Simulation summary

At the r2SCAN+D3(BJ) level, half-Heusler LiCaP shows a formation enthalpy of -1.12 eV atom⁻¹.